Calculated properties

Zn$_3$Ir$_6$Mo$_2$Cr in Cmmm, No. 65 by PBEsol => lowest optical phonon at the zone centre (negative if imaginary) 102.9 cm⁻¹
RuIrO$_4$ in Cmmm, No. 65, 1/1 SL by SCAN+rVV10 => volume 10 Å³/atom
In$_2$AgCa in Cmcm, No. 63 by PBEsol => computed band gap 0.0 eV
CuPt$_2$Ti in I4/mmm, No. 139 by PBEsol => resistivity times mean free path, ρλ (mean over directions) 11.93 10⁻¹⁶ Ω m², resistivity times mean free path, ρλ (in the basal plane) 17.32 10⁻¹⁶ Ω m², resistivity times mean free path, ρλ (along c) 7.350 10⁻¹⁶ Ω m², Poisson's ratio (Hill average) 0.311, longitudinal speed of sound in a polycrystal 4.982 km/s, transverse speed of sound in a polycrystal 2.609 km/s
PdIrO$_4$ in Cmmm, No. 65 by vdW-DF (remark: doubtful) => volume 12 Å³/atom
Zr3C2S in P63/mmc by HSE06 => computed band gap 0.0 eV
AgSbAs$_2$ in I-42d, No. 122 by MACE-MPA-0 (machine-learned potential) => lowest optical phonon at the zone centre (negative if imaginary) 39.27 cm⁻¹
Ca$_4$TeSeF$_4$ in Cmmm, No. 65 by r2SCAN => volume 19 Å³/atom
PbCsO$_6$I in P312, No. 149, P = 10 GPa by r2SCAN (remark: without LO-TO splitting) => highest zone-center phonon 720 cm-1
alpha′-InAg$_3$, -0.5% uniaxial strain parallel to [111] by PBEsol (remark: doubtful: the k-mesh, or the interpolation on it, may be too coarse; without LO-TO splitting) => highest zone-center phonon 158 cm-1
AlBa$_2$ in I4/mmm, No. 139 by LDA (remark: doubtful: it relaxed to a cell whose proportions differ from the given one's by over 8%; without LO-TO splitting) => highest zone-center phonon 179 cm-1
Ag2Zn2AlGaS6 in P1 by PBEsol => elastic Debye temperature 300.0 K
ordered InP$_{0.25}$Sb$_{0.75}$ in P3m1, No. 156 by HSE06 (remark: without LO-TO splitting) => highest zone-center phonon 303 cm-1
Al$_3$Zr$_3$Si$_2$C$_4$ in P-3m1, No. 164 by r2SCAN+SOC => density of states within about 0.4 eV of the Fermi level 0.235 states/eV per atom
SrBiSbSnO6 in R3 by r2SCAN => mean electronic relative permittivity 4.298, long-wavelength refractive index (mean over directions) 2.073, birefringence (extraordinary less ordinary index) -0.052
Fr2MoAgCl6 in Fm-3m, on the lattice of Fr2MoAgBr6 by PBEsol => magnetic moment 0.3 μB/atom
wakefieldite (VYO$_4$), (001) biaxial strain, ε$_∥$ = -4.5%, ε$_⊥$ = 0 by r2SCAN => energy relative to the unstrained cell 60.54 meV/atom, mean in-plane stress, positive in tension -18.38 GPa
PdY$_2$Te in R-3m, No. 166 by PBEsol => elastic constant C13 56.60 GPa, elastic constant C33 108.3 GPa, elastic constant C44 34.67 GPa, Drude plasma energy (mean over directions) 3.046 eV, Drude plasma energy (in the basal plane) 2.935 eV, Drude plasma energy (along c) 3.255 eV
SrPd5 in P6/mmm by PET-OMAD-S (machine-learned potential) => bulk modulus 126 GPa
Al$_2$InAs$_2$Sb in P3m1, No. 156 by SevenNet-0 (machine-learned potential) => shear modulus (Hill average) 20.50 GPa, Young's modulus (Hill average) 54.52 GPa, elastic constant C11 82.99 GPa, elastic constant C12 39.42 GPa, elastic constant C13 36.32 GPa, elastic constant C33 90.33 GPa
La$_3$GeTe$_2$ in P-3m1, No. 164 by rMS-RPBEl => volume 33 Å³/atom
PbCaF4 in P4/mmm by HSE06 => computed band gap 5.8 eV
ZnO2 in Pa-3, -3% biaxial strain in the (001) plane by AM05 => energy relative to the unstrained cell 15.88 meV/atom, mean in-plane stress, positive in tension -9.272 GPa
CsLuRuH6 in F-43m by HLE16 (remark: doubtful) => hole mass (harmonic mean over directions) 4.761 m_e